DFT results

Q: What does Stillinger-Weber (force field) give for CdHgS2 [Pna2_1, #33] ((001) in-plane biaxial strain of +1.5%)?
A: The cell volume per atom is 25 Å3/atom.

Q: What does r2SCAN give for Li2PtH6 [Fm-3m, #225] (uniaxial [110] strain of +1%)?
A: The cell volume per atom is 8 Å3/atom.

Q: What does PBEsol give for Ba2SrO3 [Immm, #71] (Imm2 ordering)?
A: The ΔE relative to the Immm configuration is 0.002 meV/atom.

Task: estimate the MACE-MPA-0 (machine-learned potential) result for CsReCl6 [R-3m, #166] (P = 1 GPa).
Answer: cell volume per atom 30 Å3/atom